Compound & Functional & Remark & log₁₀ of the desorption rate coefficient in s⁻¹ at 200 °C & log₁₀ of the desorption rate coefficient in s⁻¹ at 300 °C & log₁₀ of the desorption rate coefficient in s⁻¹ at 400 °C \\
\hline
CH2NCCH adsorbed on Al/Cu-terminated η2-CuAl(001) (axes b < c < a) & detailed balance with unit sticking on r2SCAN+rVV10//rev-vdW-DF2 & the same calculation in rev-vdW-DF2 missed its lab check on binding energies & -19.7 & -13.0 & -8.3 \\
ZrI$_{3}$ adsorbed on Al-terminated D023-ZrAl$_{3}$(110) & detailed balance with unit sticking on RPBE//rev-vdW-DF2 & the same calculation in rev-vdW-DF2 missed its lab check on binding energies & -4.9 & -1.0 & 1.7 \\
cyclo[CH$_{2}$CH$_{2}$CH$_{2}$CH$_{2}$CH$_{2}$]* on Pt(111) & detailed balance with unit sticking on rev-vdW-DF2 & this method missed its lab check on binding energies & 9.3 & 10.5 & 11.2 \\
Mo(CH2CHCHCH2)3 adsorbed on Mo(110) & detailed balance with unit sticking on rev-vdW-DF2 & this method missed its lab check on binding energies; some starts fell apart, so it may be short-lived & -55.2 & -42.1 & -33.0 \\
cyclo-C(CH$_{3}$)CH$_{2}$CH$_{2}$CH$_{2}$CH_ads at the Hf/N-terminated HfN(100) surface & detailed balance with unit sticking on r2SCAN+rVV10//rev-vdW-DF2 & the same calculation in rev-vdW-DF2 missed its lab check on binding energies & 1.6 & 4.5 & 6.5 \\
SiCl2I2 adsorbed on Si-terminated Mo5Si3(110) & detailed balance with unit sticking on optB88-vdW//rev-vdW-DF2 & the same calculation in rev-vdW-DF2 missed its lab check on binding energies & 8.8 & 10.1 & 11.0 \\
CH$_{3}$F adsorbed on the Al-terminated NiAl(100) surface & detailed balance with unit sticking on r2SCAN+rVV10//rev-vdW-DF2 & the same calculation in rev-vdW-DF2 missed its lab check on binding energies & 9.9 & 10.7 & 11.2 \\
RhCp(CO)2 adsorbed on Rh(100) & detailed balance with unit sticking on RPBE//rev-vdW-DF2 & the same calculation in rev-vdW-DF2 missed its lab check on binding energies; an adsorbate's ring lies on the surface, and has nearly left its metal & 0.6 & 3.8 & 6.0 \\